Calculated properties

We ran ωB97M-V//r²SCAN+rVV10 on SbI3 adsorbed on silanol-terminated α-cristobalite SiO2(101), 4.9 single (non-geminal) silanols per nm² (0.61 intact molecules per nm²) (remark: the same calculation in r2SCAN+rVV10 missed its lab check) and found that its adsorption energy (negative if bound) is -0.86 eV. We ran RPBE-D3//r²SCAN+rVV10 on MgCp2 adsorbed on Si(110), with one H on each top Si atom (coverage 0.80 per nm², intact) (remark: not checked against measurements) and found that its adsorption energy (negative if bound) is -0.33 eV. We ran HSE06-D3//r²SCAN+rVV10 on atomic H adsorbed on hydroxylated monoclinic HfO2(-111), with 2.3 terminal OH and 2.3 bridging OH per nm² (coverage of 0.76 nm⁻²) (remark: not checked against measurements; a bond of the surface opens) and found that its adsorption energy (negative if bound) is -0.73 eV and its adsorption energy (against half a free H2 molecule) is 1.54 eV. We ran r²SCAN+rVV10 on (1,5-cyclooctadiene)dimethylplatinum adsorbed on hydroxylated α-Al2O3(0001), with 15.3 bridging OH per nm² (0.73 intact molecules per nm²) (remark: not checked against measurements) and found that its adsorption energy (negative if bound) is -0.90 eV. When benzaldehyde adsorbed on Mo(110), with half a layer of O in threefold hollows (2×1) (coverage 0.89 per nm², intact) is calculated with rev-vdW-DF2 (remark: not checked against measurements), the adsorption energy (negative if bound) is -1.49 eV. We ran r²SCAN+rVV10//rev-vdW-DF2 on Ru(CH2CHCHCH2)(PhEt) adsorbed on Ru(0001) precovered with 0.6 PhEt per nm² (1.59 nm² cell, PhEt: ethylbenzene) (remark: the same calculation in rev-vdW-DF2 missed its lab check on clean surfaces) and found that its adsorption energy (negative if bound) is -3.27 eV and its change in adsorption energy from the clean surface (positive if weaker) is 0.65 eV.